At the r2SCAN level, an In atom (with a share of the trapped electrons; neighbours O at 2.13 and 2.42 Å; nearest metal Zn at 3.34 Å; 2.55 Å from the defect) at interstitial H (charge -1; as a hydroxyl; nearest metals Zn at 2.4 Å, In at 2.6 Å, In at 2.6 Å, In at 2.9 Å and Zn at 3.2 Å) in low-density a-InGaZnO4 (ρ = 4.75 g/cm³) (remark: such values missed their lab check, which had only other elements; a learned potential made the glass; it may ionize in a larger cell; metals trap two of the electrons, and in HSE06 such forms are almost never as stable as charge +1) shows a ¹¹⁵In quadrupolar coupling constant C_Q of -437 MHz and an asymmetry parameter of the nuclear quadrupole interaction of 0.51.

According to PBEsol on HSE06 geometries, the model's 19 O atoms bonded to four Hf in the amorphous HfO2 in a stack of HfO2-on-silicon system with (001) substrate orientation (remark: atoms' shifts narrowly missed their lab check; one small model of the interface) has an average initial-state O 1s core-level shift relative to the mean binding energy inside the amorphous HfO2 of 0.15 eV, a minimum initial-state O 1s core-level shift relative to the mean line inside the amorphous HfO2 of -0.35 eV and a highest initial-state contribution to the oxygen 1s binding-energy shift relative to the mean line inside the a-HfO2 of 0.40 eV.

According to r2SCAN, an In atom (bonded to 6 O and 1 H; to 6 O without the defect; 2.33 Å from the defect) at interstitial H (charge -1; as H on metal; nearest metals In at 1.9 Å, In at 2.3 Å, In at 2.7 Å, In at 3.2 Å and Ga at 3.4 Å) in amorphous In-Ga oxide (In:Ga = 1:1) (remark: not checked against measurements; a learned potential made the glass; usually not the lowest form at this charge; without the cell's charged background, about 0.2 eV higher per unit of positive charge; with the core hole its sign may differ) has an In 1s XPS binding energy shift (initial-state approximation) referenced to the mean of all In sites in the defect-free film of 0.20 eV and a change in the atom's initial-state In 1s binding energy on introducing the defect of 0.26 eV.

At the r2SCAN+rVV10 + transition-state theory with a kT/h prefactor level, an Al dangling bond (backed by three N) near the interface of Si3N4 on the polar faces of Al0.25Ga0.75N (0.7 Å into the Al0.25Ga0.75N from interface 1, the metal face, (0001), of Al0.25Ga0.75N against Si3N4, total charge 0, reaction: Al-H + H′2 → Al-H′ + HH′) (remark: one path at one site in one model; more than one step, with one saddle converged; not checked against measurements) shows a common logarithm of the forward rate coefficient in s⁻¹, with zero-point correction, at 125 °C of 1.5, a common logarithm of the forward rate coefficient in s⁻¹, with zero-point correction, at 400 °C of 6.4, a log10 k_−1 (k_−1 in s⁻¹, reverse step, ZPE-corrected) at 125 °C of 1.5 and a log10 k_−1 (k_−1 in s⁻¹, reverse step, ZPE-corrected) at 400 °C of 6.4.

At the PBEsol level, chromium on a lattice site (Cr_Ti) in hexagonal close-packed titanium shows a m_loc (solute) of 2.2 Bohr magnetons and a change in total magnetic moment due to the defect of 2.7 Bohr magnetons.

According to B3LYP-D4/C-PCM, the third transition state in the aqueous cleavage of the Si-C bond of Si(OH)3-C(SiH3)3 (a cluster model of SiC or SiCO) by HF (3 further explicit waters, etchant at 1 mol/L, associative path; at this point: 3 H transfers) has a Si–C distance to the leaving group of 4.888 Å and a magnitude of the unstable-mode frequency of 114 1/cm.

At the HSE06-D3(BJ)//r2SCAN+rVV10 level, the reaction SiH3* → SiH* + H2(g) (elimination from an adsorbed fragment; the group's H leaves with one of its own H atoms) at two bonded surface atoms (Si-SiH3 and Si-H) on Si(110) with H termination away from the reaction site (1.25 nm² supercell) (remark: not checked against measurements) shows an energy of reaction to the separated products of 2.15 eV, a reaction energy ΔE before by-product desorption, products adsorbed of 2.03 eV and a desorption energy of the gas-phase product of 0.12 eV.

According to HSE06 on r2SCAN geometries, an O atom (bonded to 1 In, 1 Ga and 1 Zn; 3.72 Å from the defect) at an O vacancy (charge 0; the missing O was bonded to 2 In and 2 Zn; nearest metals In at 1.7 Å, Zn at 2.1 Å, In at 2.2 Å, Zn at 2.6 Å and Ga at 3.2 Å) in amorphous In-Ga-Zn oxide (In:Ga:Zn = 3:1:1) (remark: such values missed their lab check; a learned potential made the glass) has a ¹⁷O quadrupolar coupling constant C_Q of -2.86 MHz.

At the ωB97M-V/C-PCM//B3LYP-D4 level, the aqueous cleavage of the Si-O bond of Si(OSiH3)2F-OSiH3 (a cluster model of SiO2) by F⁻ with NH4⁺ (3 further explicit waters, etchant at 1 mol/L, its parts already together, an alternative to the lowest path found, associative path) (remark: this method missed its lab check) shows an overall free-energy barrier ΔG‡ (25 °C, largest climb from the reactants or any earlier minimum) of 76.1 kJ mol⁻¹.

According to HSE06-D3(BJ)//r2SCAN+rVV10, the reaction Ru(PhEt)(Et-chd) → RuC8H12(H)* + C8H10* (addition of the surface's N-H to its Et-chd ligand and its Ru, with what it took from the surface in brackets, in which further bonds part too; Ru(PhEt)(Et-chd) = (1-ethyl-1,4-cyclohexadiene)(ethylbenzene)ruthenium) on β-Si3N4(0001) with 6.0 OH/nm² and 6.0 NH/nm² (surface cell area 1.50 nm²) (remark: not checked against measurements; other bonds change too; the path runs on past a lower product; the slab has a lower form) has an energy change of reaction from isolated reactants to adsorbed products of 0.63 eV.

According to r2SCAN, non-crystalline In-Zn oxide with In and Zn in a 1:1 molar ratio (remark: a learned potential made the glass) has a fraction of 3-fold coordinated Zn atoms of 0 %, a fraction of 4-fold coordinated Zn atoms of 85 %, a fraction of 5-fold coordinated Zn atoms of 14 % and a fraction of 6-fold coordinated Zn atoms of 0 %.

According to HSE06, a missing oxygen atom adjacent to a boron dopant on a silicon site (v_O–B_Si) in hafnon (hafnium orthosilicate) (most stable geometry for each charge state) (remark: not checked against measurements) has a ΔE_f (q = +1, E_F = E_VBM) at a hydrostatic volume change ΔV/V_0 = -1.5% of -108 meV, a ΔE_f (q = +1, E_F = E_VBM) at a hydrostatic volume change ΔV/V_0 = +1.5% of 92 meV, a change in defect formation energy at -2% biaxial strain in the (001) plane for charge state +1, with the Fermi level at the VBM of -130 meV, a strain-induced shift in formation energy for the lowest-energy defect orientation, uniaxial stress along [100], -1% strain, q = +1, E_F = E_VBM of -76 meV and a strain-induced shift in formation energy for the lowest-energy defect orientation, uniaxial stress along [100], +1% strain, q = +1, E_F = E_VBM of -50 meV.

At the HSE06 level, a rhodium interstitial defect (Rh_i) in 4H-silicon carbide (most stable geometry for each charge state) (remark: not checked against measurements) shows a charge-state -1 relaxation volume, Fermi level pinned to the valence band edge of 16.7 Å3, a trace of the relaxation volume tensor for q = -1, E_F at the CBM of 16.3 Å3, a change in formation energy per unit tensile biaxial strain in the (001) plane for charge state -1 with the Fermi level at the valence band maximum of -399 meV/% and a rate of change of formation energy with axial tensile strain, stress applied along [100] only, charge -1, electron chemical potential at the valence band maximum of -158 meV/%.

According to ωB97X-D3(BJ), the gas-phase oxidative addition WCp2 + SiH4 → WH(SiH3)Cp2 has an entropy of reaction at 298 K and 1 bar of -171.8 J/(mol K) and a zero-point energy correction to the reaction enthalpy of 15.9 kJ mol⁻¹.

At the HSE06 level, Sn on Ga's site in beta-Ga2O3 [C2/m] (in its lowest form at each charge) (remark: not checked against measurements) shows a charge-state +1 relaxation volume, Fermi level pinned to the valence band edge of 6.2 Å3, a trace of the relaxation volume tensor for q = +1, E_F at the CBM of 13.6 Å3, a change in formation energy per unit tensile biaxial strain in the (001) plane for charge state +1 with the Fermi level at the valence band maximum of -100 meV/% and a rate of change of formation energy with axial tensile strain, stress applied along [100] only, charge +1, electron chemical potential at the valence band maximum of -15 meV/%.

According to r2SCAN, an In atom (bonded to 6 O; 3.88 Å from the defect) at an O vacancy holding two H (charge 0; as two H on metals; the missing O was bonded to 2 In, 1 Ga and 1 Zn; nearest metals Ga at 2.0 Å, In at 2.4 Å, Zn at 2.4 Å, In at 2.5 Å and In at 3.2 Å) in amorphous In-Ga-Zn oxide (In:Ga:Zn = 4:1:1) (remark: such values missed their lab check, which had only other elements; a learned potential made the glass) has a ¹¹⁵In quadrupolar coupling constant C_Q of 136 MHz and an asymmetry parameter of the nuclear quadrupole interaction of 0.69.

At the PBE0-D3(BJ) level, the gas-phase reaction Ga(NEtMe)3 + H2O → Ga(NEtMe)2(OH) + HNEtMe (remark: not checked against measurements; the saddle lies below the separated products; the reactants first form a complex; the barrier from the reactants' complex may be much higher) shows a one-step enthalpic barrier at 298 K, measured from the isolated reactants of -32.4 kJ mol⁻¹ and an entropy of activation at 298 K and 1 bar (elementary step, from separated reactants) of -163 J/(mol K).

According to harmonic transition-state theory on RPBE//rev-vdW-DF2, the surface reaction SiF* + H* → HF* + Si* on the Rh(111) surface has a common logarithm of the rate constant of the forward reaction in s⁻¹ per site, at 200 °C and unit coverages of -10.8, a common logarithm of the rate constant of the forward reaction in s⁻¹ per site, at 300 °C and unit coverages of -6.5, a common logarithm of the rate constant of the forward reaction in s⁻¹ per site, at 400 °C and unit coverages of -3.5 and a log10 k_b (s⁻¹ per site, unit coverages) at 300 °C of 8.1.

At the ωB97M-V//ωB97X-D3(BJ) level, the gas-phase dissociation SnCl3(NEt2) → SnCl2(NEt2) + Cl (remark: not checked against measurements) shows a BDE at 0 K of 3.33 eV.

According to DD-PBE0 on r2SCAN geometries, an extra In atom in fluorosilicate glass (SiOF) with 7% F (q = +1 e, averaged over the simulation cells) (remark: not checked against measurements; the glass is a bond-switching model) has a ΔE‡ for 10 Å migration from the lowest-energy site of 1.21 eV.

According to HSE06-D3(BJ)//r2SCAN+rVV10, the reaction SiMe3(NMe2) → SiMe3* + NMe2* (dissociative adsorption) on adsorbate-free Cu2O(111) (1.24 nm² supercell) (remark: not checked against measurements; the reference surface relaxed to a lower form) has a ΔE_ads before reaction (negative if bound) of -1.81 eV, an energy change on going from the separated reactants to the product of -1.43 eV and a ΔE_rxn from the separated reactants to the product, at the most favourable site found of -0.79 eV.

According to r2SCAN+rVV10, h-BN-like AlN with 8.33% La substitution on the cation sublattice, layers constrained to be planar (in-plane cell vectors of the wurtzite phase's (0001) plane scaled by 0% biaxial strain, one special quasi-random Al44La4N48 cell) (remark: the same calculation in HSE06 missed its lab check) has a computed VBM–CBM gap (counting any defect levels) of 3.0 eV.

According to transition-state theory on optB88-vdW//r2SCAN+rVV10, TiCl4 adsorbed on a full inhibitor layer of acetylacetone (enol) (bound by Hacac → C5H7O2* + ½ H2; 2.5 per nm²) on bare Ru(0001) (1.57 nm² cell, gas at 10 Pa) (remark: not checked against measurements; with estimated vibrations) has a log₁₀ of the equilibrium fractional surface coverage of the undissociated molecule at 250 °C, reactions excluded of -4.8.

At the HSE06 band edges on the r2SCAN+rVV10 line-up level, the Ta(111)/wz-AlN(0001)/Ta(111) heterostructure under short-circuit conditions (sharp-interface monodomain model, 8 cation planes, Ta (bcc, Im-3m) strained to the film's in-plane cell) (remark: this method missed its lab check; an electrode reconstructed) shows an electron Schottky barrier height with polarization pointing away from the interface of 2.61 eV, an electron barrier height for polarization directed toward the interface of 2.71 eV, a hole Schottky barrier height with polarization pointing away from the interface of 3.06 eV and a Φ_p (P pointing toward the interface) of 2.97 eV.